| compound | symmetry | case | functional | remark | result |
|---|---|---|---|---|---|
| Cl₆NaRbTe | P312, no. 149 | [11̄00] axis strained uniaxially by -3.6% | r2SCAN | - | min. optical phonon freq. at Γ (imag. as negative) 22.32 cm-1; average high-frequency dielectric constant 2.776; n_avg (long-wavelength limit, mean over directions) 1.666 |
| CdSeTe₃Zn₃ | R3m, no. 160 | at 8 GPa | r2SCAN | - | min. optical phonon freq. at Γ (imag. as negative) 20.57 cm-1; average high-frequency dielectric constant 7.405; n_avg (long-wavelength limit, mean over directions) 2.721 |
| ordered PbSe₀.₅Te₀.₅ | Pmm2, no. 25 | - | optB88-vdW | - | min. optical phonon freq. at Γ (imag. as negative) -29.14 cm-1 |
| Bi₂Li₃Sc | P3̄m1, no. 164 | lattice parameters set to Li₃TbBi₂ values | r2SCAN | - | min. optical phonon freq. at Γ (imag. as negative) 64.34 cm-1 |
| HgMnS₂ | Pmc2₁, no. 26 | - | PBEsol | not the ground state | min. optical phonon freq. at Γ (imag. as negative) 23.34 cm-1 |
| In2GaP2As | I-4m2 | -1.5% biaxial strain in the (001) plane | PBEsol | - | min. optical phonon freq. at Γ (imag. as negative) 49.06 cm-1; lattice thermal conductivity (κxx + κyy + κzz)/3 at 300 K 17.71 W/(m·K); κph(300 K) perpendicular to the c axis 20.16 W/(m·K); isotopically pure lattice thermal conductivity κ_pure at 300 K, averaged over x, y and z 17.89 W/(m·K) |
| B₃Ta | C2/m, no. 12 | - | PBEsol | - | min. optical phonon freq. at Γ (imag. as negative) 140.8 cm-1; electron-phonon coupling strength λ 0.351; conduction-electron mean free path at 300 K 12.17 nm |
| LaNaSSe₂Sr | Cmcm, no. 63 | - | HSE06 | - | min. optical phonon freq. at Γ (imag. as negative) 30.15 cm-1 |
| CInZr₂ | R3m, no. 160 | - | PET-OMAD-S (machine-learned potential) | - | min. optical phonon freq. at Γ (imag. as negative) 77.06 cm-1 |
| AsInO₄ | Cmcm, no. 63 | - | PBEsol | - | min. optical phonon freq. at Γ (imag. as negative) 85.32 cm-1; average high-frequency dielectric constant 3.796; n_avg (long-wavelength limit, mean over directions) 1.948 |
| AsHgP | R3m, no. 160 | - | r2SCAN | - | min. optical phonon freq. at Γ (imag. as negative) 17.46 cm-1 |
| ordered Sn₀.₀₆₂₅Ge₀.₇₅Si₀.₁₈₇₅ | P3m1, no. 156 | (0001) biaxial strain, ε = -1.5% | r2SCAN | - | min. optical phonon freq. at Γ (imag. as negative) 33.26 cm-1 |